Computed values

Crystal, Space group, Case, Theory, Result
orthorhombic Ir1 Ni1 Sr1, #74, -, SevenNet-0 (machine-learned potential), "Hill shear modulus 28.22 GPa; VRH-averaged elastic modulus E 77.14 GPa; Poisson's ratio (Hill) 0.367; longitudinal sound speed in the polycrystalline material 3.618 km s⁻¹; speed of sound (shear waves, polycrystal) 1.660 km s⁻¹; θD^el 211.4 K"
Y4RuNi3, I4/mmm, I4/mmm order with 50% unlike pairs, SevenNet-l3i5 (machine-learned potential), Hill shear modulus 24.00 GPa; VRH-averaged elastic modulus E 65.92 GPa; frequency of the highest optical mode at Γ in the computed cell 197.6 cm⁻¹; ΔE relative to the P4/mmm configuration 2.960 meV atom⁻¹; Poisson's ratio (Hill) 0.373; longitudinal sound speed in the polycrystalline material 4.220 km s⁻¹
tetragonal As3 Ga4 Sb1, #115, using the In4As3Sb cell parameters, GFN1-xTB (tight binding), Hill shear modulus 19.63 GPa; VRH-averaged elastic modulus E 46.29 GPa; elastic stiffness c11 50.75 GPa; elastic stiffness c12 8.99 GPa; elastic stiffness c13 12.71 GPa; elastic stiffness c33 46.13 GPa
trigonal Bi1 H1 K1 Tl1, #156, -, PET-OMat-S (machine-learned potential), Hill shear modulus 9.09 GPa; VRH-averaged elastic modulus E 21.91 GPa; elastic stiffness c11 40.21 GPa; elastic stiffness c12 14.90 GPa; elastic stiffness c13 5.33 GPa; elastic stiffness c33 9.85 GPa
Al7P2As3Bi2, R3m, -, PET-OMat-S (machine-learned potential), Hill shear modulus 30.73 GPa; VRH-averaged elastic modulus E 78.39 GPa; elastic stiffness c11 99.20 GPa; elastic stiffness c12 34.10 GPa; elastic stiffness c13 35.63 GPa; elastic stiffness c33 115.8 GPa
monoclinic Au6 Cd1 In1 Sc8, #12, -, PET-OMAD-S (machine-learned potential), "Hill shear modulus 35.59 GPa; VRH-averaged elastic modulus E 95.39 GPa; Poisson's ratio (Hill) 0.340; longitudinal sound speed in the polycrystalline material 3.944 km s⁻¹; speed of sound (shear waves, polycrystal) 1.941 km s⁻¹; θD^el 241.3 K"
trigonal La1 O6 Pt1 Sb1, #162, -, SevenNet-0 (machine-learned potential), Hill shear modulus 36.20 GPa; VRH-averaged elastic modulus E 97.59 GPa; frequency of the highest optical mode at Γ in the computed cell 635.3 cm⁻¹; ΔE relative to the P312 configuration 22.18 meV atom⁻¹; Poisson's ratio (Hill) 0.348; longitudinal sound speed in the polycrystalline material 4.700 km s⁻¹
orthorhombic Al2 Ga2 N5 Sc1, #44, -, r2SCAN, "Hill shear modulus 84.98 GPa; VRH-averaged elastic modulus E 221.7 GPa; Poisson's ratio (Hill) 0.304; longitudinal sound speed in the polycrystalline material 8.270 km s⁻¹; speed of sound (shear waves, polycrystal) 4.385 km s⁻¹"